DFT results

When gaseous Sb(OH)(OiPr)2⁺ (doublet, cation of: hydroxodiisopropoxoantimony) is calculated with ωB97X-D3(BJ), the lowest Hirshfeld spin population on one isopropoxo ligand is 0.00 and the highest Hirshfeld spin population on one isopropoxo ligand is 0.97.